{"formula": "Fe14AlSn", "sg": "No. 65", "xc": "DFT-PBEsol", "B0 [GPa]": 175}
{"formula": "LiHg2GaTe4", "sg": "No. 82", "xc": "DFT-PBEsol", "frequency of the lowest Γ-point optical mode (negative values denote imaginary frequencies) [1/cm]": 25.94}
{"formula": "NiPt", "sg": "No. 10", "experiment": "NiPt (disordered, Fm-3m): saturation moment per atom = 0.25 μB (disordered, vibrating sample magnetometer)", "xc": "DFT-r2SCAN", "net magnetic moment μ [μB/atom]": 0.57}
{"formula": "ZrRu3N4", "sg": "No. 65", "case": "at 12 GPa", "xc": "optB86b-vdW", "electronic density of states near the Fermi level (within about 0.2 eV) [states/eV per atom]": 0.915}